Computed values

At the PBE0-D3(BJ) level, gaseous Zr(NMe2)4(C2H4) shows a shortest Zr-N bond length (center to ligand) of 2.042 angstrom, a r_max(Zr–N), central atom to ligand of 2.064 angstrom, a shortest Zr-C bond length (center to ligand) of 4.253 angstrom, a r_max(Zr–C), central atom to ligand of 4.417 angstrom, an intrinsic atomic orbital charge on the central Zr of 1.38 e and a QTAIM atomic charge q(Zr) at the central atom of 2.39 e.